PBEsol ΔSCF on r²SCAN+rVV10 geometries run on a-InGaZnO4 (6.9 OH/nm²), surface Ga atom (bonded to 3 O, and to O of the adsorbate; 1.2 Å below the adsorbate-free surface's top heavy atom) beside intact adsorbed AlMe2(OiPr), adsorbate coverage of 0.86 per nm² (remark: its lab check passed, but had no case like this; one small patch, and a learned potential made the glass; the surface is metastable, as it has a lower form; its calibration, in a metal, may not carry over; a bond of the surface opens) finished: Ga 2p3/2 XPS binding energy referred to the vacuum level of the surface before adsorption and calibrated to a single measured peak = 1122.09 eV
rev-vdW-DF2 run on CH2CHCH2/Mo(111) (remark: this method missed its lab check) finished: energy of formation from CH4(g) and H2(g) = 1.60 eV
ωB97M-V//ωB97X-D3(BJ) run on the gas-phase dissociative electron attachment e⁻ + Ir(thd)(CO) → Ir(CO)⁻ + thd, thd: 2,2,6,6-tetramethyl-3,5-heptanedionato (remark: not checked against measurements) finished: thermodynamic threshold energy at 0 K = 2.74 eV
DFT-PBEsol run on (113)-oriented CoSi2 surface, fluorite structure, unreconstructed, stoichiometric, vicinal to (111), terraces terminated by a complete Si-Co-Si trilayer, second most stable edge termination in PBEsol at mid-range chemical potentials, lowest-coordinated atom 5-fold Si (remark: not checked against measurements) finished: work function Φ = 5.0 eV
ωB97X-D3(BJ) run on gaseous W(CO)3(NH3), name: amminetricarbonyltungsten finished: Hirshfeld charge of the tungsten atom = 0.23 e, minimum Hirshfeld charge on a single CO ligand = -0.19 e, highest Hirshfeld charge on any carbonyl ligand = -0.17 e, ammine ligand charge (Hirshfeld) = 0.33 e
r²SCAN+rVV10//rev-vdW-DF2 run on the reaction MoOI4* → MoOI3* + I* on Si-terminated Mo3Si(110) (remark: this method puts whole depositions too far uphill) finished: Δ_rE for separately adsorbed species = -1.06 eV
LAK on r²SCAN geometries run on amorphous oxide of In and Zn in the atomic ratio 1:1, O atom (bonded to 2 In and 1 Zn; 3.19 Å from the defect) at interstitial H (charge -1; as a hydroxyl; nearest metals Zn at 2.5 Å, In at 2.6 Å, In at 2.7 Å, Zn at 2.8 Å and In at 2.8 Å) (remark: such values missed their lab check; a learned potential made the glass; it may ionize in a larger cell; metals trap two of the electrons, and in HSE06 such forms are almost never as stable as charge +1; includes a lasting rearrangement of the glass) finished: C_Q(¹⁷O) = 3.45 MHz
optB88-vdW on rev-vdW-DF2 geometries run on bare Cu(111), ordered monolayer of the alcohol C12H26O (R-OH → RO* + ½ H2, R = dodecyl) (remark: not checked against measurements; a small difference, which magnifies errors) finished: reaction energy per additional molecule as coverage goes from 3.64 to 4.55 nm⁻² (negative if favourable) = -1.7 eV, reaction energy per additional molecule as coverage goes from 4.55 to 5.21 nm⁻² (negative if favourable) = -0.8 eV
r²SCAN+rVV10 run on freestanding (100)-oriented film of rocksalt GaN (Fm-3m, 12 cation layers thick), clean surface (remark: this method missed its lab check) finished: interlayer relaxation between cation layers 1 and 2 relative to the bulk (numbered from the surface, averaged over both faces) = -2.6 %, interlayer relaxation between cation layers 2 and 3 relative to the bulk (numbered from the surface, averaged over both faces) = 0.4 %, interlayer relaxation between cation layers 3 and 4 relative to the bulk (numbered from the surface, averaged over both faces) = -0.2 %, interlayer relaxation between cation layers 4 and 5 relative to the bulk (numbered from the surface, averaged over both faces) = -0.1 %, interlayer relaxation between cation layers 5 and 6 relative to the bulk (numbered from the surface, averaged over both faces) = -0.1 %, interlayer relaxation between cation layers 6 and 7 relative to the bulk (numbered from the surface, averaged over both faces) = -0.1 %
B2GP-PLYP-D3(BJ)//ωB97X-D3(BJ) run on gas-phase ion-pair formation e⁻ + AlF3(NCMe) → AlF3⁻ + MeCN⁺ + e⁻, NCMe: acetonitrile (remark: not checked against measurements) finished: thermodynamic threshold energy at 0 K = 12.51 eV
PBE0-D3(BJ) run on gas-phase reaction Hf(NMe2)3(StBu) → Hf(NMe2)3(SH) + Me2C=CH2 (remark: not checked against measurements) finished: enthalpy change of the reaction at 298 K = 71.7 kJ mol⁻¹, reaction entropy at a temperature of 298 K and a pressure of 1 bar = 199 J/(mol K)
rev-vdW-DF2 run on cyclo[C(CF3)CHC(CF3)OSiO] surface species on iridium (211) finished: net Bader charge of the adsorbate = 0.38 e, adsorption-induced work function shift Δφ for a surface area of 1.82 nm² per adsorbate = 0.15 eV, ω_max of the adsorbate (harmonic) = 3093 cm^-1